α-cristobalite SiO2(101) with 4.9 single silanols per nm², gain peak (mostly the C-C stretch of CH bonded to two C and Hf; the higher in wavenumber of 2 such) in the infrared difference spectrum (after less before, reacting groups only, field normal to the surface, 20 cm-1 line width) of the step O-H* + HfCp2Cl2 → O-Hf(C5H5)2Cl* + HCl, 1.6 nm² cell by r2SCAN+rVV10 (remark: such values missed their lab check in r2SCAN+rVV10; the product may have lower forms) => ω_harm 1394 cm-1